Q: What does DFT-PBEsol give for Hf₆PtPd (Pm-3)?
A: The atomic volume is 19.1 Å3/atom.